Calculated properties

amorphous HfO2 with 6.7 OH/nm², reaction O-H* + ZrCl4 → O-ZrCl3* + HCl at a full inhibitor layer of butanethiol (bound by BuSH + OH* → C4H9S* + H2O; 3.3 per nm²), 1.19 nm² cell, gas at 10 Pa by transition-state theory on HSE06-D3(BJ)//r2SCAN+rVV10 (remark: not checked against measurements; from a constrained structure, not a true saddle; one patch of a glass that a learned potential made; with estimated vibrations) => Arrhenius activation energy of the surface reaction starting from the adsorbed state at 250 °C 0.82 eV, log10(k/s⁻¹) from the adsorbed state at 250 °C 5.1, decadic logarithm of the reaction probability per incident molecule at 250 °C 0.0
TiN(111) fully covered by NH groups sitting where the next N atoms would be, reaction N-H* + MoOCl4 → N-MoOCl3* + HCl, 0.93 nm² cell, gas at 10 Pa by transition-state theory on optB88-vdW//r2SCAN+rVV10 (remark: r2SCAN+rVV10 missed its lab check on sticking probabilities; its electronic state is in doubt; the path was followed in a higher electronic state; the saddle may be that of another motion) => log10(k_−1/s⁻¹) for the reverse step at 250 °C 6.5, decadic logarithm of the reaction probability per incident molecule at 250 °C -0.1